At the DFT-r2SCAN level, YGeSi in Cmcm shows a bulk modulus of 83 GPa.